Computed values

rubidium sodium manganese hydride (RbNaMnH$_6$) (No. 216), with the lattice vectors of KNaMnH$_6$
functional: DFT-PBEsol
magnetic moment: 0.33 Bohr magnetons per atom

silver samarium selenide (AgSmSe$_2$) (No. 166)
functional: DFT-r2SCAN
magnetic moment: 1.26 Bohr magnetons per atom

gadolinium yttrium copper oxide (GdY$_3$Cu$_2$O$_8$) (No. 38), +2% axial strain along [010] at fixed cross-section
functional: DFT-r2SCAN
magnetic moment: 0.50 Bohr magnetons per atom

Ta-Ru-Co-Ga compound TaRuCoGa (No. 216), -1% (111) biaxial strain
functional: LDA (VWN)
magnetic moment: 0.17 Bohr magnetons per atom

cobalt nickel germanide (Co$_5$Ni$_2$Ge$_4$) (No. 156)
functional: mBEEF
magnetic moment: 0.56 Bohr magnetons per atom

Ru-Rh-Ni compound RuRh$_4$Ni$_5$ (No. 156)
functional: TM
magnetic moment: 0.41 Bohr magnetons per atom

magnesium manganese telluride (MgMn$_5$Te$_6$) (No. 156)
functional: DFT-HSE06
magnetic moment: 2.08 Bohr magnetons per atom

Mn5Ni (P63/mmc)
functional: OFR2
remark: doubtful
magnetic moment: 0.78 Bohr magnetons per atom

barium nickel iron oxide (Ba$_2$NiFe$_2$O$_6$) (No. 64)
functional: DFT-r2SCAN
magnetic moment: 0.00 Bohr magnetons per atom

manganese oxide (Mn$_2$O$_3$) (No. 148)
functional: DFT-r2SCAN
magnetic moment: 0.01 Bohr magnetons per atom

Ga$_4$Cu$_8$Mn$_2$TiSc (No. 139)
functional: DFT-PBEsol
magnetic moment: 0.47 Bohr magnetons per atom

strontium vanadium manganese oxide (SrV$_3$Mn$_4$O$_{12}$) (No. 148)
functional: PBE+U
magnetic moment: 1.05 Bohr magnetons per atom

Co-Pt-Ni compound Co$_2$Pt$_2$Ni$_3$ (No. 12), under uniaxial strain of +0.8% in the [010] direction
functional: HSE03
magnetic moment: 1.11 Bohr magnetons per atom

Mn-Pb compound MnPb$_4$ (No. 69), +2% (001) biaxial strain
functional: SOGGA
remark: not the ground state
magnetic moment: 0.00 Bohr magnetons per atom

CoNi3 (P4/nmm)
functional: optB88-vdW
magnetic moment: 0.85 Bohr magnetons per atom
expt.: Co0.25Ni0.75 (alloy, fcc, Fm-3m): saturation moment per atom = 0.876 μB (298 K)

Ti3Cu4 (I4/mmm)
functional: DFT-r2SCAN
magnetic moment: 0.07 Bohr magnetons per atom

cobalt manganese sulfide (CoMnS$_3$) (No. 11)
functional: DFT-PBEsol
magnetic moment: 0.46 Bohr magnetons per atom

Pt-Pd-Ni compound PtPd$_2$Ni$_6$ (No. 12)
functional: DFT-PBEsol
magnetic moment: 0.59 Bohr magnetons per atom

Fe-Ni-Mn compound Fe$_4$Ni$_3$Mn (No. 47)
functional: HISS
remark: doubtful: it relaxed to a cell whose proportions differ from the given one's by over 8%
magnetic moment: 2.31 Bohr magnetons per atom

L12 Co$_3$Pt, with the lattice vectors of PtCu$_3$
functional: DFT (LDA)
magnetic moment: 1.37 Bohr magnetons per atom

magnesium vanadium oxide (MgVO$_3$) (No. 63)
functional: DFT-r2SCAN
magnetic moment: 0.20 Bohr magnetons per atom

ruthenium gallium chloride (RuGaCl$_6$) (No. 148), +3% biaxial strain in (0001), no Poisson relaxation
functional: DFT-HSE06
magnetic moment: 0.12 Bohr magnetons per atom

K2BaMnV2O8 (P-3m1), +2% biaxial strain in the (11-20) plane, other dimensions held
functional: PBEsol+U
magnetic moment: 0.36 Bohr magnetons per atom

Pt-Ir-Co compound Pt$_3$Ir$_2$Co$_5$ (No. 156)
functional: DFT-r2SCAN
magnetic moment: 1.18 Bohr magnetons per atom